Calculations on Nb5N6 in P63/mcm (+1.5% biaxial strain parallel to (0001)) with DFT-r2SCAN yield an ε_⊥ (normal to the (0001) plane) of -0.887 %. Calculations on NbNi9Zn2 in P4/mmm with PET-OMat-S (machine-learned potential) (remark: without LO-TO splitting) yield a highest-frequency Γ mode without LO–TO splitting of 268 1/cm. Calculations on Zr3HfO8 in Amm2 with DFT-r2SCAN (remark: doubtful) yield a directional harmonic mean hole mass ⟨1/m_h*⟩⁻¹ of 1.554 m_e. With DFT-r2SCAN, we obtain for TaNb in Cmmm a calculated energy band gap of 0.0 eV.